Simulation summary

When monoclinic Cs<sub>4</sub>Te<sub>2</sub>Se<sub>3</sub>S(0 1 1) surface in Pm is calculated with r2SCAN+rVV10, the specific surface energy is 0.26 J/m². We ran r2SCAN meta-GGA on monoclinic NbSn<sub>2</sub>Pb<sub>4</sub>AsO<sub>13</sub>(1 0 1) surface in C2 and found that its specific surface energy is 0.85 J/m². We ran r2SCAN meta-GGA on orthorhombic Be<sub>2</sub>TeSe(3 2 0) surface in Pna2<sub>1</sub> and found that its specific surface energy is 0.42 J/m². When hexagonal thallium hexafluorosilicate(10-10) surface in P6<sub>3</sub>mc is calculated with r2SCAN+rVV10, the specific surface energy is 0.29 J/m².